- N on O's site in amorphous InGaZnO4, at an O site originally bonded to Ga at 1.86 Å, Zn at 1.97 Å, In at 2.21 Å: HISS (remark: a learned potential made the glass; not checked against measurements, and a related check on crystals missed; one site in one model) energy of the oxygen vacancy filling reaction with half a molecule of N₂ (defect charge 0 unfilled and -1 filled, Fermi level at the conduction band minimum, negative if favoured) -0.47 eV, energy of the oxygen vacancy filling reaction with half a molecule of N₂ (defect charge +2 unfilled and -1 filled, Fermi level at the conduction band minimum, negative if favoured) -1.23 eV